r²SCAN predicts that intermetallic CaPdPb (P-62m) has a mean Bader charge (Ca) of 1.37 e, a mean Bader charge (Pd) of -1.00 e and a mean Bader charge (Pb) of -0.37 e.

r2SCAN+rVV10 gives As7In8Sb (F-43m) a mean Bader charge (In) of 0.80 e, a mean Bader charge (Sb) of -0.56 e and a mean Bader charge (As) of -0.83 e.

r²SCAN predicts that C2Hf3P (P6_3/mmc) has a mean Bader charge (Hf) of 1.96 e, a mean Bader charge (C) of -2.16 e and a mean Bader charge (P) of -1.57 e.

r²SCAN predicts that the cobalt manganese selenide Co4MnSe8 (F-43m) has a mean Bader charge (Co) of 0.57 e, a mean Bader charge (Mn) of 1.06 e and a mean Bader charge (Se) of -0.42 e.

r2SCAN+rVV10 predicts that HgIn2SnI4 (C2/m) has a mean Bader charge (Hg) of -0.09 e, a mean Bader charge (In) of 0.65 e, a mean Bader charge (Sn) of 0.97 e and a mean Bader charge (I) of -0.55 e.

r²SCAN predicts that NOSe2Y3 (C2/m) has a mean Bader charge (Y) of 2.04 e, a mean Bader charge (O) of -1.44 e, a mean Bader charge (N) of -1.86 e and a mean Bader charge (Se) of -1.40 e.

r2SCAN+U gives KTi(SO4)2·H2O (P2_1/m) a mean Bader charge (K) of 0.90 e, a mean Bader charge (Ti) of 2.17 e, a mean Bader charge (H) of 0.66 e, a mean Bader charge (S) of 4.09 e and a mean Bader charge (O) of -1.40 e.

r2SCAN+rVV10 predicts that the sodium cadmium indium chloride Na3CdIn3Cl8 (R-3m) has a mean Bader charge (Na) of 0.88 e, a mean Bader charge (Cd) of 1.21 e, a mean Bader charge (In) of 0.78 e and a mean Bader charge (Cl) of -0.78 e.